DFT results

Ru3Cu8 [C2/m], Ag substituting for Ru (next to 11 Cu and 1 Ru), 1 in 9 by r2SCAN → substitutional energy -0.30 eV
(100) ordered Hf0.5Ti0.5Ni surface [P21/m, monoclinic], 4.7 Å thin film by r2SCAN+rVV10 (remark: doubtful) → density of states within about 0.2 eV of the Fermi energy 0.818 states/eV per atom
delafossite copper indium oxide, sulfur substitutional on oxygen, 12.5% S-doped by HSE06 → computed largest energy gap near the Fermi level 1.718 eV, computed energy gap between occupied and unoccupied states 1.718 eV
Pd3In [P63/mmc], (0001) surface, 11.3 Å film by rev-vdW-DF2 (remark: doubtful: it includes the strain energy of another functional's geometry) → E_surf 1.43 J/m2
Sr2SbBr, (001) film, about 10 Å thick ({100} on the underlying cubic axes), with P for the outermost Sb by GW (G0W0@r2SCAN) → computed direct band gap 2.526 eV
La2Bi2O4I3Br [I4mm] by rev-vdW-DF2 → median optical excitation energy 5.266 eV, mixing enthalpy with respect to P4mm LaBiO2I2 and P4mm LaBiO2Br2 12.76 meV per atom
Gadox (GOS), (11-20)-oriented surface, 7.6 Å thin film by GAM → maximum local spin moment 6.745 Bohr magnetons
(11-20) Sc2InSe surface [R-3m, rhombohedral], 5.4 Å thin film by SevenNet-0 (machine-learned potential) → E_surf 0.91 J/m2
Hf2TaSe3Te3 [Cm, monoclinic], neutral tantalum on the hafnium site (next to 2 Se and 4 Te), 27-atom supercell, referenced to the pure elements by HSE06+D3(BJ) (remark: doubtful: it includes the strain energy of another functional's geometry) → formation enthalpy 2.01 eV
(001) Ta2MoO6 surface [P42/mnm, tetragonal], 17.0 Å thin film by HSE06 (remark: doubtful: the cell isn't fully relaxed) → work function Φ 3.55 eV
WPd4Au [Pmmm] by r2SCAN → a-axis lattice constant 2.795 angstrom, length of lattice vector b 3.971 angstrom, c 8.267 angstrom
monoclinic Cu2SiS3 [Cc], Cr substituting for Cu (site 1 of 2), 25% Cr by PBEsol → total spin magnetic moment of the cell 5 Bohr magnetons, maximum local spin moment 3.613 Bohr magnetons
Zr2Sn3S5Se5 [P3m1, trigonal] by HSE06+D3(BJ) → computed largest energy gap near the Fermi level 1.164 eV, computed energy gap between occupied and unoccupied states 1.164 eV
Hf4ZnGeC2 [P-6m2], Sc substituting for Hf (site 2 of 2), 1 in 16 by r2SCAN+D3(BJ) → density of states within about 0.4 eV of the Fermi energy 0.395 states/eV per atom
Mo2VReS8 [Cm, monoclinic], nitrogen substitutional on sulfur (site 6 of 8), sublattice concentration 1/16 by r2SCAN+D3(BJ) → substitutional energy 0.96 eV
NbSe2 [P63/mmc], Ir substituting for Nb (site 2 of 2), 1 in 12 by HSE06+D3(BJ) (remark: doubtful: it includes the strain energy of another functional's geometry) → substitutional energy 1.98 eV
In2Al4As3Sb3 [P1, triclinic], tin substitutional on arsenic (next to 3 Al and 1 In), sublattice concentration 1/6 by SevenNet-0 (machine-learned potential) → substitutional energy 1.06 eV
RuCoPbO6 [P312, trigonal], neutral lead self-interstitial, 27 atoms/cell by optB86b-vdW → density of states within about 0.4 eV of the Fermi energy 0.514 states/eV per atom, spin polarisation in the vicinity of the Fermi level 0.14 %, total spin magnetic moment of the cell 3.303 Bohr magnetons, maximum local spin moment 0.701 Bohr magnetons
MnCo4Ni4, (100) film, about 11 Å thick (on the ordered crystal's own axes), with Pt for the outermost Ni by r2SCAN → density of states within about 0.2 eV of the Fermi energy 0.884 states/eV per atom, spin polarisation in the vicinity of the Fermi level -73.17 %, maximum local spin moment 3.752 Bohr magnetons
LuYO4, (010)-cut slab, around 7 Å in thickness, indices relative to the ordered structure's axes by PBEsol → ionisation energy 4.23 eV
CrNi5 [P4/mmm, tetragonal] by HSE06 → computed band-gap energy 0.00 eV
TaMnTe2, neutral Te vacancy (4-fold site) in a sheet, 32-atom cell, from the pure elements by r2SCAN (remark: doubtful: it includes the strain energy of another functional's geometry) → formation enthalpy 2.07 eV
SiS2 (silicon disulfide) [Pna21, orthorhombic], (100)-oriented surface, 11.7 Å thin film by PBEsol → electron affinity 4.78 eV
SrLaGa2 [P-1, triclinic], germanium substitutional on gallium (8-fold site), sublattice concentration 1/16 by HSE06 → substitutional energy -0.64 eV
Y4RhNi [C2/c] by r2SCAN → density of states within about 0.4 eV of the Fermi energy 0.985 states/eV per atom
Zr2Pd2Ag2InAl [P-4m2], Sn substituting for In, 1 in 4 by BEEF-vdW → density of states within about 0.4 eV of the Fermi energy 0.388 states/eV per atom
Ta3Ru4Al [P4/mmm, tetragonal] by r2SCAN → a-axis lattice constant 3.076 angstrom, c 12.87 angstrom, crystallographic density Dx 13.29 g/cm³, mean nearest-neighbour distance 2.682 angstrom, average nearest-neighbor distance around Ru (CN = 13) 2.848 angstrom
ordered Hf0.5Ti2.5N2O3 [Cm, monoclinic], vanadium substitutional on titanium (site 2 of 5), sublattice concentration 1/15 by GW (G0W0@r2SCAN) (remark: doubtful) → computed largest energy gap near the Fermi level 1.372 eV
RuCu8 [I4/mmm, tetragonal] by HSE06 → density of states within about 0.4 eV of the Fermi energy 0.435 states/eV per atom
FeCo3Ga2 [P4/mmm, tetragonal] by HSE12s → maximum local spin moment 3.436 Bohr magnetons
CaYPt4Sn2 [P-6m2] by PBEsol → frequency of the lowest Γ-point optical mode (negative values denote imaginary frequencies) 54.89 1/cm
(100) InGa2As3 surface [C2, monoclinic], 6.1 Å thin film by HSE06 → computed band-gap energy 0.94 eV